First-principles data

the Co impurity in a Σ5(001) twist boundary of FCC Ir (occupying Ir lattice sites, 1.35 solutes per nm²) was studied in r²SCAN (remark: the functionals differ on the solute's moment), where its moment on the Co solute atom equals 1.90 μB. a symmetric Σ7 (321)[1̄11] tilt grain boundary in RuAl (CsCl structure) decorated with Co on Al sites (number of solute atoms per unit GB area = 3.0 nm⁻²) was studied in DFT-LDA, where its moment on the Co solute atom equals 1.13 μB. the Co-substituted Σ5 (210)[001] STGB (Ni site) of CsCl-type NiAl (number of solute atoms per unit GB area = 1.36 nm⁻²) was studied in GGA-PBEsol (remark: the solute's site lies off the boundary plane; the functionals differ on the solute's moment), where its moment on the Co solute atom equals 0.00 μB.